First-principles data

- NbRh in Cmmm: DFT-PBEsol density of states within about 0.2 eV of the Fermi level 0.901 states/eV per atom, mean Fermi velocity 4.018 10⁵ m/s, Drude plasma energy (mean over directions) 5.801 eV, resistivity times mean free path, ρλ (mean over directions) 7.336 10⁻¹⁶ Ω m²
- La1 P1 S1 Y1 in R3m, No. 160: SCAN density of states within about 0.2 eV of the Fermi level 0.336 states/eV per atom, mean Fermi velocity 6.993 10⁵ m/s
- Mo1 S2 Se4 Sn2 in P-3m1, No. 164: LDA (VWN) density of states within about 0.2 eV of the Fermi level 0.543 states/eV per atom, largest spin moment on one atom 0.000 μB
- CsMgZn3Sb3 (cesium magnesium zinc antimonide) in Pmm2, No. 25, on the lattice of CsMgZn3As3: DFT-r2SCAN density of states within about 0.2 eV of the Fermi level 0.060 states/eV per atom
- WGe2 in I4/mmm, +1% uniaxial strain along [110], other dimensions held: SCAN density of states within about 0.2 eV of the Fermi level 0.177 states/eV per atom, mean Fermi velocity 4.717 10⁵ m/s
- Sc-Ru-Co compound Sc2RuCo3 in R-3m, No. 166: HISS density of states within about 0.2 eV of the Fermi level 0.376 states/eV per atom, spin polarisation near the Fermi level -14.95 %, largest spin moment on one atom 2.157 μB
- Al1 As1 B1 N1 in R3m, No. 160: HISS density of states within about 0.2 eV of the Fermi level 0.132 states/eV per atom
- PdAgO2 (palladium silver oxide) in Pmmm, No. 47: DFT-r2SCAN density of states within about 0.2 eV of the Fermi level 0.398 states/eV per atom, mean Fermi velocity 3.404 10⁵ m/s
- tin telluride in P6_3mc, No. 186: DFT-HSE06 density of states within about 0.2 eV of the Fermi level 0.040 states/eV per atom
- Hf1 S3 Te1 Zr1 in Cm, No. 8, -1.5% biaxial strain in the (100) plane: vdW-DF-C09 density of states within about 0.2 eV of the Fermi level 0.133 states/eV per atom
- Rh-Pd-Zn compound RhPdZn2 in P4/mmm, No. 123: LDA (VWN)+SOC density of states within about 0.2 eV of the Fermi level 0.241 states/eV per atom
- Mg-Y-Sn compound MgYSn2 in I4/mmm, No. 139: optB88-vdW density of states within about 0.2 eV of the Fermi level 0.434 states/eV per atom, mean Fermi velocity 6.360 10⁵ m/s
- Ni-Au-Ag compound Ni2AuAg3 in P4/mmm, No. 123: optB88-vdW density of states within about 0.2 eV of the Fermi level 1.033 states/eV per atom, spin polarisation near the Fermi level -44.83 %, largest spin moment on one atom 0.241 μB
- Zr3AlC (zirconium aluminum carbide) in Pm-3m, No. 221, on the lattice of Ti3AlC: N12 density of states within about 0.2 eV of the Fermi level 0.308 states/eV per atom
- Al4PtNi in Cmmm: MVS density of states within about 0.2 eV of the Fermi level 0.321 states/eV per atom
- KBaV2O6 (potassium barium vanadium oxide) in Fm-3m, No. 225, on the lattice of KBaTa2O6: DFT-PBEsol density of states within about 0.2 eV of the Fermi level 0.271 states/eV per atom, largest spin moment on one atom 0.000 μB
- L10 titanium aluminide, +1.2% shear strain between [001] and [110]: DFT-PBEsol density of states within about 0.2 eV of the Fermi level 0.925 states/eV per atom, mean Fermi velocity 3.616 10⁵ m/s, energy relative to the unstrained cell 0.856 meV/atom, shear stress 1.446 GPa
- Sc3In4Si2 (scandium indium silicide) in P-62m, No. 189: DFT-r2SCAN density of states within about 0.2 eV of the Fermi level 0.498 states/eV per atom
- Pt3B2 (platinum boride) in R-3c, No. 167: DFT-HSE06 density of states within about 0.2 eV of the Fermi level 0.111 states/eV per atom
- VB2 in R-3m, on the lattice of WB2: r²SCAN+rVV10 density of states within about 0.2 eV of the Fermi level 0.531 states/eV per atom, mean Fermi velocity 4.073 10⁵ m/s
- zinc-blende cupric oxide: DFT-r2SCAN density of states within about 0.2 eV of the Fermi level 1.155 states/eV per atom, mean Fermi velocity 2.871 10⁵ m/s
- Ba-Mg compound Ba2Mg in I4/mmm, No. 139, on the lattice of Ba2Al: DFT-HSE06 density of states within about 0.2 eV of the Fermi level 0.997 states/eV per atom, mean Fermi velocity 4.109 10⁵ m/s
- Pd2Au3In3 in P-62m: PBEsol+SOC density of states within about 0.2 eV of the Fermi level 0.248 states/eV per atom
- RhPd5 in P4/mmm, -3% biaxial strain in the (100) plane, other dimensions held: DFT-HSE06 density of states within about 0.2 eV of the Fermi level 1.018 states/eV per atom, energy relative to the unstrained cell 38.60 meV/atom, mean in-plane stress, positive in tension -15.17 GPa